According to r2SCAN meta-GGA, tetragonal Sc4Mg5 (I4/mmm) has a modulus of elasticity in shear of 25 GPa and an elastic modulus of 65 GPa.
According to r²SCAN, from the Fermi surface, tetragonal KBaBi2O6 (I-42m) has an average plasma frequency of 3.84 eV.
According to r²SCAN+rVV10 with the gap of HSE06, with independent particles, triclinic Cu2ZnSiTe3S (P1) has a film extinction coefficient at 365 nm of 1.13 and a thin-film refractive index (n) at λ = 365 nm of 3.61.
At the r²SCAN+rVV10, for the best-conducting or the mean polarisation level, orthorhombic Hf2Sb3Te (Pnnm) (remark: above a zero of ε1 at 0.97 eV that is too damped to count) shows a lowest plasmon energy (best-conducting or mean polarization) of 17.44 eV.
At the r2SCAN meta-GGA level, chromatite (calcium chromate(VI)) shows a phonon mean free path at 50% cumulative lattice thermal conductivity at 300 K (BTE, r2SCAN) of 19.7 nm, a directionally averaged lattice thermal conductivity κl at 300 K for a monoisotopic composition (Peierls–Boltzmann equation, r2SCAN) of 5.40 W m-1 K-1 and a 4ph scattering rate Γ_4ph normalised by the total rate for heat-carrying modes at 300 K (BTE with r2SCAN force constants) of 16.4 %.
At the r2SCAN meta-GGA level, a (110) slab of orthorhombic Nd2Rh3Al9 (Cmcm) shows a surface energy σ of 1.67 J/m².
At the r2SCAN meta-GGA level, a (001) slab of monoclinic Ca2LaFe2GaO8 (Pm) shows a surface energy σ of 1.20 J/m².
At the GGA-PBEsol level, rhombohedral LiBa2Rh (R3m) shows an intrinsic resistivity at 300 K of 63.9 μΩ-cm.